Computed values

C1 Ge3 Sn2 in Imm2 by HSE06 => elastic Debye temperature 336.5 K
In1 Ni2 Y1 in R-3m by HSE06 => elastic Debye temperature 289.1 K
KInH2 in Cmcm by SG4 => elastic Debye temperature 211.8 K
Sc4GeSe2S in P2/m by GGA-PBEsol => elastic Debye temperature 426.3 K
N4 V3 W1 in Cmm2 by GGA-PBEsol => elastic Debye temperature 874.1 K
Cs1 K1 Se1 in P4$_2$/mmc by SG4 => elastic Debye temperature 120.9 K
Ca1 Cu2 in Imma by GGA-PBEsol => elastic Debye temperature 301.1 K
Li2SnSe3 in Imm2 by B3LYP => elastic Debye temperature 206.8 K
ZnCdSn3O8 in Cm by MACE-MPA-0 (machine-learned potential) => elastic Debye temperature 310.6 K
Co1 Ga2 V1 in P4/mmm by GGA-PBEsol => elastic Debye temperature 440.5 K
C4 Nb1 Ta2 W1 in Cmmm by GGA-PBEsol => elastic Debye temperature 621.2 K
Au1 Mo1 Zr2 in Fm-3m by GGA-PBEsol => elastic Debye temperature 281.4 K
Cu2 Mg1 Mo1 in P4/mmm by GGA-PBEsol => elastic Debye temperature 397.3 K
Cd1 In2 P4 Si1 in I-42m by GGA-PBEsol => elastic Debye temperature 329.8 K
Al1 Ga3 In2 N6 in P1 by GFN1-xTB (tight binding) => elastic Debye temperature 388.5 K
Ag1 Al1 Mg1 Te3 in Cm by SevenNet-l3i5 (machine-learned potential) => elastic Debye temperature 177.2 K
As1 Li2 Mg2 P1 in P-4m2, 1 + 1 superlattice by LDA => elastic Debye temperature 507.0 K
Au2 Mg1 S4 Si1 in Pmn2$_1$ by GGA-PBEsol => elastic Debye temperature 200.2 K
C3 N6 Y2 in C2/m by GGA-PBEsol => elastic Debye temperature 509.8 K
Cs2 Pb1 Te4 Zn2 in C2/m by r²SCAN => elastic Debye temperature 151.7 K
Mo3 Nb1 Pd8 in C2/m by r²SCAN => elastic Debye temperature 397.5 K
MoAs$_2$ (molybdenum diarsenide) in C2/m, started as C2 by PET-OMAD-S (machine-learned potential) => elastic Debye temperature 414.5 K
Hf1 S4 Sc2 in Cmmm by HSE06 => elastic Debye temperature 415.8 K
InAlBSb3 in P3m1 by LDA => elastic Debye temperature 262.7 K